Calculated properties

| crystal | space group | system | theory | result |
|---|---|---|---|---|
| LiNbO3-type zinc metastannate | - | +2.25% [0001] uniaxial strain | PBEsol+D3(BJ) | energy relative to the unstrained structure 3.043 meV per atom; uniaxial stress (+ tensile, − compressive) 4.149 GPa |
| SrBa3Ge2Se8 | Pm, #6 | - | DFT-LDA | hole effective mass (harmonic mean over directions) 0.428 m_e |